{"formula": "Sr2ZnGa3Al4", "sg": "P-4m2", "case": "on the lattice of La2ZnGa3Al4", "xc": "r²SCAN+SOC", "average DOS within approximately ±0.2 eV of the Fermi level [states/eV per atom]": 0.224}
{"formula": "Ti4CN3", "sg": "P2/m", "xc": "DFT-HSE06", "atomic volume [Å^3/atom]": 9}
{"formula": "HfPt₃S₆Se₂", "sg": "P3m1", "xc": "HSE06+D3(BJ)", "calculated electronic band gap [eV]": 0.3}
{"formula": "CuNiCrS4", "sg": "I222", "xc": "DFT (LDA)", "average DOS within approximately ±0.4 eV of the Fermi level [states/eV per atom]": 0.563}